First-principles data

- amorphous InGaZnO4 containing an H_i defect, sample #4 (168 atoms), Fermi level at the CBM, relative to ½H2: r2SCAN (remark: a learned potential made the glass; the activation energy is too high, to judge by measurements) ΔE_f(min) + ΔE_m(long-range) for charge state +1 0.20 eV